Simulation summary

PET-OMat-S (machine-learned potential) gives SnGeTe2 (space group R-3m) (-0.8% biaxial strain in the (0001) plane) a volume of 29.7 Å³/atom.